Crystal & Symmetry & Case & Theory & Remark & Result \\
\hline
monoclinic hafnium dioxide & P21/c & interstitial C atom (C_i), net spin 1 μB at charge +3 and 0 μB at charge +2, in a metastable form at charge +2 & HISS + one-dimensional multiphonon theory with HSE06 coupling & one charge is never the lowest (negative U); other routes probably dominate; such values missed their lab check badly, and real capture can be far faster & σn (direct multiphonon, 300 K, q = +3) 1.7e-17 cm² \\
amorphous InGaO_x (In/Ga = 3/1) & - & Ga atom (bonded to 4 O; 3.32 Å from the defect) at an O vacancy holding two H (charge +2; as one H on metal and a hydroxyl; the missing O was bonded to 1 In and 2 Ga; nearest metals Ga at 1.7 Å, Ga at 2.2 Å, In at 2.4 Å, In at 3.2 Å and Ga at 3.4 Å) & LAK on r²SCAN geometries & such values missed their lab check; a learned potential made the glass; includes a lasting rearrangement of the glass & ⁷¹Ga quadrupole coupling C_Q (eQV_zz/h) 15.4 MHz \\